At the HSE06+D3 level, rhombohedral HfTeHI [R3m, No. 160] ([1-100]–[0001] shear strain: +2.25%) shows an average nearest-neighbour interatomic distance of 2.518 Å, a shortest Hf nearest-neighbour distance of 2.145 Å and a longest Hf–X distance (X = first-shell neighbor) of 2.147 Å.
At the r2SCAN level, hexagonal Nb₂Ti₃N₅ [P-6m2, No. 187] (in the unit cell of Nb₂Mo₃N₅) shows an average nearest-neighbour interatomic distance of 2.192 Å and a mean Ti-site bond distance (CN = 6) of 2.187 Å.
According to HSE06, MgSiO₃ post-perovskite (-3% biaxial strain in (001), no Poisson relaxation) has an average nearest-neighbour interatomic distance of 1.812 Å, a shortest Si nearest-neighbour distance of 1.763 Å and a longest Si–X distance (X = first-shell neighbor) of 1.781 Å.
According to PBEsol, tetragonal Mn₂AlGaN [P4/mmm, No. 123] (in the unit cell of Mn₂RuGaN) has an average nearest-neighbour interatomic distance of 2.046 Å and a mean Al-site bond distance (CN = 2) of 2.012 Å.
At the PBEsol level, tetragonal CaMg₂Ag₄ [I4/mmm, No. 139] (in the unit cell of BaMg₂Ag₄) shows an average nearest-neighbour interatomic distance of 2.874 Å and a mean Ca-site bond distance (CN = 20) of 3.582 Å.
According to HSE06, Ga4Al3SbAs6 [R3m] (+0.75% shear strain between [11-20] and [0001]) has an average nearest-neighbour interatomic distance of 2.470 Å, a shortest As nearest-neighbour distance of 2.454 Å and a longest As–X distance (X = first-shell neighbor) of 2.483 Å.
At the HSE06 level, rhombohedral LaGaO₃ [R-3c, No. 167] ([0001]–[1-100] shear strain: +3.6%) shows an average nearest-neighbour interatomic distance of 2.055 Å, a shortest O nearest-neighbour distance of 1.958 Å and a longest O–X distance (X = first-shell neighbor) of 2.001 Å.
According to PBEsol, rhombohedral Cu₂Cr₃SbSe₈ [R-3m, No. 166] (UUD spin structure) has an average nearest-neighbour interatomic distance of 2.429 Å.